Simulation summary

Formula & Space group & Theory & Remark & ΔHf [eV/atom] \\
\hline
WRuIr2 & #123 & MS2 & doubtful: it includes the strain energy of another functional's geometry & -0.29 \\
Mg3HgO4 & #65 & SevenNet-l3i5 (machine-learned potential) & - & -1.93 \\
LaPtP & #194 & mBEEF & - & -1.50 \\
Li8SF6 & #148 & PBEsol+D3(BJ) & doubtful: it includes the strain energy of another functional's geometry & -2.57 \\
GaAlP2 & Pmm2 & r2SCAN-L & - & -0.62 \\
Cs2NaInI4 & P2/m & GGA-PBEsol & - & -1.32 \\
Cs2ZnCl2Br2 & #139 & r2SCAN meta-GGA & - & -1.82 \\
Cs2Rb2BeAs2 & #166 & BEEF-vdW & - & -0.41 \\